[GAM] Ag6Au3Cu (C2) (remark: doubtful: it includes the strain energy of another functional's geometry): energy of formation = 0.04 eV/atom
[HSE06] Br6Rb2Zr (Fm-3m): energy of formation = -1.85 eV/atom
[r²SCAN] AgCa2Pd4Sb3 (P-4m2): energy of formation = -0.72 eV/atom
[BEEF-vdW] CoFe5MnNi5 (Cm) (remark: doubtful: it includes the strain energy of another functional's geometry): energy of formation = 0.02 eV/atom
[HSE06] AlFe3Ge (R-3m) (remark: doubtful: it includes the strain energy of another functional's geometry): energy of formation = 0.04 eV/atom
[LDA] CdZr (P4/nmm) (remark: doubtful: it includes the strain energy of another functional's geometry): energy of formation = -0.13 eV/atom
[vdW-DF2] Si8Ti7V (Pmmm) (remark: doubtful: it includes the strain energy of another functional's geometry): energy of formation = -0.19 eV/atom
[PET-OMat-S (machine-learned potential)] Al2NbNi (P4/mmm): energy of formation = -0.51 eV/atom